| Crystal | Symmetry | System | Method | Remark | Result | measured |
|---|---|---|---|---|---|---|
| ScLa4 | I4/mmm, no. 139 | (110) slab, thickness t = 5.1 Å | r2SCAN+SOC | - | N(E) within ~0.2 eV of EF 2.062 states/eV per atom | - |
| RuTa | - | (010)-oriented film, approx. thickness 10 Å, Cu instead of the outermost Ru | r2SCAN meta-GGA | - | N(E) within ~0.2 eV of EF 0.706 states/eV per atom | - |
| Pt2NiZn | I4/mmm | (100) surface, 7.8 Å film | HSE06 hybrid DFT | - | N(E) within ~0.2 eV of EF 0.232 states/eV per atom; spin polarization around the Fermi energy -36.87 %; maximum local spin moment 1.381 Bohr magnetons | - |
| InNiLa | P-62m, no. 189 | - | HSE06 hybrid DFT | - | N(E) within ~0.2 eV of EF 0.699 states/eV per atom | - |
| Hf4C3 | R-3m, no. 166 | - | MS-B86bl | - | N(E) within ~0.2 eV of EF 0.373 states/eV per atom | - |
| RhMg2Si | P6_3/mmc, no. 194 | (10-10) slab, thickness t = 10.8 Å | DFT (PBEsol) | doubtful | N(E) within ~0.2 eV of EF 0.407 states/eV per atom | - |
| D023 Ag3Mg | I4/mmm, no. 139 | (100) slab, thickness t = 8.1 Å | r2SCAN meta-GGA | - | N(E) within ~0.2 eV of EF 0.283 states/eV per atom | - |
| GaZr3O | Cmcm, no. 63 | (100) slab, thickness t = 6.9 Å | DFT (PBEsol) | - | N(E) within ~0.2 eV of EF 0.763 states/eV per atom | - |
| RuCrMo2N4 | P-3m1, no. 164 | (10-10) slab, thickness t = 7.3 Å | DFT (PBEsol) | doubtful | N(E) within ~0.2 eV of EF 0.723 states/eV per atom; spin polarization around the Fermi energy 5.80 %; maximum local spin moment 1.432 Bohr magnetons | - |
| Au3Sc4Ge | R-3m, no. 166 | - | DFT (PBEsol) | - | N(E) within ~0.2 eV of EF 0.766 states/eV per atom; polycrystalline shear modulus in the Voigt-Reuss-Hill approximation 13.62 GPa; Young's modulus E in the Hill approximation 39.20 GPa; c11 162.2 GPa; c12 93.56 GPa; c13 79.05 GPa | - |
| TaHfSe2Te2 | C2/m, no. 12 | atomically thin sheet, 1 ML | HISS | doubtful | N(E) within ~0.2 eV of EF 0.358 states/eV per atom | - |
| Sn4Pt2Mn | R-3m, no. 166 | - | r2SCAN meta-GGA | - | N(E) within ~0.2 eV of EF 0.300 states/eV per atom; spin polarization around the Fermi energy 5.32 %; maximum local spin moment 4.059 Bohr magnetons | - |
| Cu8Pd | I4/mmm, no. 139 | (100) slab, thickness t = 3.8 Å | HISS | - | N(E) within ~0.2 eV of EF 0.248 states/eV per atom | - |
| Al4NiPtRu2 | P4/mmm, no. 123 | - | HSE12 | - | N(E) within ~0.2 eV of EF 0.181 states/eV per atom | - |
| AgAuSc | - | (110)-oriented film, approx. thickness 7 Å, Cu instead of the outermost Ag | GAM | - | N(E) within ~0.2 eV of EF 0.769 states/eV per atom | - |
| SrCa5Mg4 | P4/mmm | (110) surface, 11.1 Å film | HSE06 hybrid DFT | - | N(E) within ~0.2 eV of EF 0.844 states/eV per atom | - |
| Zn6AuPt2 | C2/m, no. 12 | (010) slab, thickness t = 7.6 Å | r2SCAN meta-GGA | - | N(E) within ~0.2 eV of EF 0.298 states/eV per atom | - |
| HfY5P6 | C2/m, no. 12 | (010) slab, thickness t = 11.7 Å | DFT-LDA | - | N(E) within ~0.2 eV of EF 0.238 states/eV per atom | - |
| W2Ti2C3 | C2/m, no. 12 | (010) slab, thickness t = 7.6 Å | HSE06 hybrid DFT | - | N(E) within ~0.2 eV of EF 0.407 states/eV per atom | - |
| Bi (bismuth) | P6_3/mmc, no. 194 | - | r2SCAN meta-GGA | doubtful: the k-mesh, or the interpolation on it, may be too coarse | N(E) within ~0.2 eV of EF 0.423 states/eV per atom; average electron speed at the Fermi level 2.631 10⁵ m/s | - |
| Y3Sb2S | P-3m1, no. 164 | (10-10) slab, thickness t = 10.8 Å | HSE03 | - | N(E) within ~0.2 eV of EF 0.548 states/eV per atom | - |
| Ni3Al (trinickel aluminide) | Pmmn, no. 59 | (001) slab, thickness t = 8.6 Å | DFT (PBEsol) | - | N(E) within ~0.2 eV of EF 1.288 states/eV per atom | - |
| Nb2IrPd | P4/mmm | (110) surface, 4.0 Å film | r2SCAN meta-GGA | doubtful | N(E) within ~0.2 eV of EF 1.164 states/eV per atom | - |
| AlZnTi3 | Cmcm, no. 63 | - | HSE06 hybrid DFT | - | N(E) within ~0.2 eV of EF 0.736 states/eV per atom | - |
| W3Ti | R-3m, no. 166 | (0001) slab, thickness t = 3.7 Å | r2SCAN+rVV10+SOC | doubtful | N(E) within ~0.2 eV of EF 0.900 states/eV per atom | - |
| NiIr3 | I4/mmm, no. 139 | - | DFT-LDA | - | N(E) within ~0.2 eV of EF 1.277 states/eV per atom; average electron speed at the Fermi level 3.624 10⁵ m/s | - |
| Sn2Ge3C | P3m1, no. 156 | (11-20) slab, thickness t = 5.9 Å | DFT (PBEsol) | - | N(E) within ~0.2 eV of EF 0.388 states/eV per atom | - |
| CoNb | Pnma, no. 62 | (010) slab, thickness t = 5.9 Å | r2SCAN+rVV10 | - | N(E) within ~0.2 eV of EF 0.989 states/eV per atom | - |
| bcc iron | Im-3m, no. 229 | - | DFT-LDA | - | N(E) within ~0.2 eV of EF 0.989 states/eV per atom; average electron speed at the Fermi level 4.281 10⁵ m/s; spin polarization around the Fermi energy 35.66 %; maximum local spin moment 2.013 Bohr magnetons; MAE per atom (> 0 for easy axis) 0.000 meV per atom; magnetocrystalline anisotropy constant K (K > 0 for an easy axis) 0.000 MJ/m³ | ordered moment 2.2 μB (for Fe, polarized neutron diffraction), magnetic anisotropy constant 0.048 MJ/m³ (bcc, 300 K) |
| In2La3Ge | - | (10-10)-oriented film, roughly 9 angstroms thick, using the ordered phase's crystallographic axes | r2SCAN meta-GGA | - | N(E) within ~0.2 eV of EF 0.927 states/eV per atom | - |
| ThC (thorium monocarbide) | - | (001)-oriented film, approx. thickness 8 Å, Y instead of the outermost Th | v2-sregTM | - | N(E) within ~0.2 eV of EF 0.778 states/eV per atom | - |
| Fe2YBSi | I4mm, no. 107 | - | DFT (PBEsol) | doubtful: it relaxed to a cell whose proportions differ from the given one's by over 8% | N(E) within ~0.2 eV of EF 0.840 states/eV per atom; spin polarization around the Fermi energy -38.87 %; polycrystalline shear modulus in the Voigt-Reuss-Hill approximation 85.51 GPa; Young's modulus E in the Hill approximation 212.9 GPa; c11 263.9 GPa; c12 85.14 GPa | - |